## trigonal hafnium rhodium germanide (HfRhGe) (No. 157), neutral germanium antisite on the hafnium site, 27 atoms per supercell, pure elements as reference
PBEsol results
E_form: 2.61 eV

## Hf3Pd2NiGaAl2, thin (010)-oriented layer, ~12 Å thick ({10-10} of the parent hexagonal lattice), outermost Pd replaced by Cu
MGGAC results
average DOS within approximately ±0.2 eV of the Fermi level: 0.568 states/eV per atom

## cubic lithium scandium iridium antimonide (LiScIrSb) (No. 216)
PBEsol results
remark: without LO-TO splitting
highest-frequency Γ mode without LO–TO splitting: 372 cm⁻¹

## monoclinic magnesium aluminum niobium carbide (MgAl2Nb6C3) (No. 8)
PBEsol results
remark: doubtful: it relaxed to a cell whose proportions differ from the given one's by over 8%
average DOS within approximately ±0.4 eV of the Fermi level: 0.389 states/eV per atom
VRH shear modulus G: 111.0 GPa
E_VRH: 272.3 GPa
highest Γ-point phonon frequency of the simulation cell: 661.5 cm⁻¹
enthalpy of mixing ΔH_mix from the R3m end members MgNb2C and AlNb2C: -1.398 meV per atom
Poisson's ratio νH in the Hill approximation: 0.227